DFT results

A 2D form of InGeTe₃ (P-31m, no. 162) (4-layer-thick film) was studied in HSE12, where its CBM depth below vacuum equals 4.39 eV.
The (100) surface of Ca₂MoN₃ (P-1, no. 2) (9.8 Å thick layer) was studied in HSE06, where its CBM depth below vacuum equals 1.63 eV.
The (001) surface of Pb₄SSe₃ (P2₁/m, no. 11) (12.1 Å thick layer) was studied in PBEsol, where its CBM depth below vacuum equals 3.58 eV.
Within vdW-DF-C09, the (100) surface of Cs₂NiBr₅ (I4mm, no. 107) (15.0 Å thick layer) is found to have a CBM depth below vacuum of 5.26 eV.
Within HISS, the (001) surface of PbO₂ (C2/m, no. 12) (8.4 Å thick layer) is found to have a CBM depth below vacuum of 7.46 eV.
Within r²SCAN+D3(BJ)-ATM, the (110) surface of Li4IrO4 (I4/m) (10.1 Å film) (remark: not the ground state) is found to have a CBM depth below vacuum of 3.50 eV.
Within PBEsol, the (100) surface of Ga2AlSb3 (Cmc21) (19.4 Å film) is found to have a CBM depth below vacuum of 3.87 eV.
Within HSE06, the (10-11) surface of MgZn2N2 (P-3m1) (12.8 Å film) is found to have a CBM depth below vacuum of 2.96 eV.